Simulation summary

Compound  Case  Method  Remark  Isotropic ¹¹⁵In hyperfine coupling (mean over 8 sites where that is In) [MHz]  ¹¹⁵In isotropic hyperfine constant A$_{iso}$ (lowest of the 8 sites at which that atom is In) [MHz]  Maximum ¹¹⁵In a$_{iso}$ across the 8 sites where that metal is indium [MHz]  Scatter (1σ) of the isotropic ¹¹⁵In hyperfine coupling (over 8 sites where that is In) [MHz]  Isotropic ¹¹⁵In hyperfine coupling (mean over the 3 sites where it's bonded to 3 O) [MHz]  Isotropic ¹¹⁵In hyperfine coupling (mean over the 3 sites where it's bonded to 4 O) [MHz]
amorphous InGaZnO4 (cooled at 270 K/ps)  metal with the most spin at an O vacancy holding one H (charge 0; with one electron trapped on metals)  LAK on r²SCAN geometries  not checked against measurements; a learned potential made the glass; the isotropic part lacks core polarization; such forms are almost never the stable ones; some sites may ionize in a larger cell; some sites aren't minima in HSE06  5388  3195  7379  1380  5351  6512